clean GaN(10-10) surface, Ga atom (in CH3Ga; bonded to C, and to 2 N and Ga of the surface) of reacted GaMe3 (split into CH3Ga (on Ga and N) and 2 × CH3 (on Ga)), coverage 1.01 per nm²; r2SCAN ΔSCF on r2SCAN+rVV10 geometries (remark: its lab check passed, but had no case like this; other products may be lower); Ga 2p3/2 binding energy shift relative to the substrate peak 1.56 eV; initial-state Ga 2p3/2 chemical shift referenced to the substrate signal 1.45 eV; relaxation contribution to the Ga 2p3/2 chemical shift with respect to the substrate peak 0.11 eV
bare (010)-oriented β-Ga2O3 surface, surface Ga atom (bonded to 3 O, and to Cl of the adsorbate; 0.1 Å below the adsorbate-free surface's top heavy atom; Ga-O 1.76 to 1.87 Å, Ga-adsorbate Cl 2.36 Å) beside reacted SiMe3Cl (split into C3H9Si (on O) and Cl (on Ga)), coverage 0.73 per nm²; r2SCAN ΔSCF on r2SCAN+rVV10 geometries (remark: its lab check passed, but had no case like this; the surface is metastable, as it has a lower form; other products may be lower); Ga 2p3/2 binding energy shift relative to the substrate peak 0.10 eV; initial-state Ga 2p3/2 chemical shift referenced to the substrate signal 0.17 eV; relaxation contribution to the Ga 2p3/2 chemical shift with respect to the substrate peak -0.07 eV